DFT results

According to r²SCAN, a (211)-oriented CoHfTa surface (No. 127) (NSP calculation) has a workfunction of 4.19 eV.

According to r²SCAN, V4CAs3 (P63/mmc) has a computed Eg of 0.00 eV.